Calculated properties

We ran r2SCAN on HSE06 geometries on Ta replacing Ga in beta-Ga2O3 in C2/m (charge +1, spin 1/2, on the Ga site with 6 O at a mean 2.00 Å, about Cs symmetry, nucleus: Ga with 4 O at 1.82 to 1.89 Å, 3.49 Å from the atom with the most spin, mean of 2 alike) (remark: sensitive to the k-mesh; rough, as it's sensitive to the k-mesh; the isotropic part lacks core polarization; in a test radical the isotropic part was over 25% off the all-electron value) and found that its ⁶⁹Ga isotropic hyperfine coupling is 4.26 MHz and its ⁶⁹Ga anisotropic hyperfine parameter b (A∥ = a + 2b) is 0.44 MHz. We ran r2SCAN+rVV10 on the ligand transfer F* + HI → I* + HF, which hands I to a top Sc atom (originally bonded to 5 F) on (100) ScF3 at the fivefold site (1.62 nm^2 surface supercell) (remark: not checked against measurements) and found that its energy of the most strongly bound state found relative to the separated reactants is -1.41 eV and its reaction energy from the most stable bound state found to the separated products is 1.41 eV. When a Zn atom (bonded to 4 O; 3.24 Å from the defect) at an O vacancy holding one H (charge -1; as H on metal; the missing O was bonded to 4 Zn; nearest metals Zn at 1.7 Å, Zn at 2.0 Å, Zn at 2.3 Å, Zn at 2.7 Å and Zn at 3.3 Å) in amorphous Ga-Zn-O with Ga:Zn = 1:2 is calculated with LAK on r2SCAN geometries (remark: such values missed their lab check; a learned potential made the glass; it may ionize in a larger cell; metals trap two of the electrons, and in HSE06 such forms are almost never as stable as charge +1; includes a lasting rearrangement of the glass), the ⁶⁷Zn quadrupolar coupling constant C_Q is 29.0 MHz. When Al replacing Ta in TaN in P-62m (most stable of the symmetry-inequivalent sites, chemical-potential limits from the pure elements or the onset of spontaneous vacancies, other compounds neglected) is calculated with optB86b-vdW on r2SCAN geometries (remark: not checked against measurements; may not be converged with the cell's size), the Al impurity formation energy in the Ta-rich limit, referenced to bulk Al is 1.31 eV and the Al impurity formation energy in the N-rich limit, referenced to bulk Al is -1.38 eV. When gaseous i-Si4H10 (name: isotetrasilane) is calculated with binary-encounter-Bethe (BEB) theory on Hartree-Fock orbitals with an ωB97M-V threshold (remark: this method missed its lab check), the peak value of the total electron ionisation cross-section Q_ion is 17.1 Å². We ran LAK on r2SCAN geometries on an In atom (bonded to 6 O at 2.10 to 2.43 Å) in amorphous In-Ga-O with In:Ga = 2:1 (quenched structure 8, no defects) (remark: such values missed their lab check, which had only other elements; a learned potential made the glass) and found that its ¹¹⁵In C_Q is -197 MHz. We ran HISS on C on O's site in rutile SnO2 in P42/mnm (net spin 0 μB at charge +4 and 1 μB at charge +3, in a metastable form at charge +4 and +3) (remark: it has rearranged away from the named sites; one charge is never the lowest (negative U); the same atoms are lower as another defect; an unsure charge correction) and found that its configuration coordinate displacement ΔQ for the +4/+3 transition is 2.99 amu^½ Å and its max. atomic displacement, +4/+3 is 0.21 Å. We ran LAK on r2SCAN geometries on a Zn atom (bonded to 4 O; to 5 O without the defect; 3.46 Å from the defect) at an O vacancy (charge 0; the missing O was bonded to 3 Ga; nearest metals Ga at 1.5 Å, Ga at 1.7 Å, Ga at 2.9 Å, Ga at 3.0 Å and Zn at 3.5 Å) in amorphous Ga-Zn-O with Ga:Zn = 5:1 (remark: such values missed their lab check; a learned potential made the glass) and found that its ⁶⁷Zn quadrupolar coupling constant C_Q is 40.8 MHz. We ran r2SCAN+rVV10 on an isolated TiO2(101) slab of 6 cation layers cleaved from bulk anatase (I41/amd) (Gd-doped on Ti sites in a 2×1 cell, 2 Gd and 1 O vacancy per 39 Å² cell, bare, dopants in the middle layers) (remark: not checked against measurements; the k-mesh can miss a band edge; 4f levels left out) and found that its surface ionization potential on the side where the vacuum level lies higher is 7.71 eV, its surface ionization potential on the side where the vacuum level lies lower is 7.44 eV, its higher-vacuum-level-side electron affinity is 4.94 eV, its χ (surface with lower E_vac) is 4.68 eV and its computed band gap (counting any surface states) is 2.77 eV. When H-passivated Si(111) slab, one H per top Si atom, with 1.7 HCl per square nanometre adsorbed on it (1.15 nm^2 surface supercell) is calculated with r2SCAN+rVV10 (remark: a rebuilt layer, which a real surface needn't reach), the number of broken back bonds per cell is 3. We ran HSE06 ΔSCF on a Ga atom (bonded to 4 O at 1.80 to 1.94 Å; 3.7 Å from the defect's centre; 1.1 Å into the amorphous In3GaZn2O8 from the interface) at an O vacancy with added 2 H (charge +4; 0.3 Å into the amorphous In3GaZn2O8 from the interface) in a stack of amorphous In3GaZn2O8 capped with amorphous HfO2 (remark: atoms' shifts narrowly missed their lab check; one small model of the interface; includes a wider rearrangement of the stack; the passivant doesn't stay bonded at the defect) and found that its Ga 2p binding energy shift relative to the average inside the defect-free amorphous In3GaZn2O8 is 0.87 eV. When N replacing O adjacent to Y replacing Zr in baddeleyite (ZrO2) (charge +3, spin 1/2, on the O site with 3 Zr at a mean 2.09 Å, about C1 symmetry, nucleus: N with 2 O at 1.34 to 1.36 Å and 2 Zr at 2.42 to 2.62 Å, part of the defect and with the most spin) is calculated with r2SCAN on HSE06 geometries (remark: in a test radical the isotropic part was over 25% off the all-electron value), the isotropic hyperfine parameter A_iso of ¹⁴N is 56.5 MHz and the nitrogen-14 anisotropic hyperfine parameter (A∥ − a)/2 is 40.0 MHz.